Simulation summary

With hybrid DFT (HSE06), we obtain for tetragonal Ir<sub>2</sub>MgAl (P4/mmm, no. 123) (remark: without LO-TO splitting) a highest optical phonon frequency at Γ of 394 1/cm.